Simulation summary

Compound, System, Method, Remark, "Trap energy ET − EV for the 0/-1 transition, with EV of 4H-SiC [eV]"
near-interface V_O–N complex for SiO₂ on polar-face 4H-SiC, "0.9 Å into the amorphous SiO2 from interface 1, the Si face, (0001), of 4H-SiC against SiO2", HISS, one site in one model; the same calculation in HSE06 missed its lab check, 1.48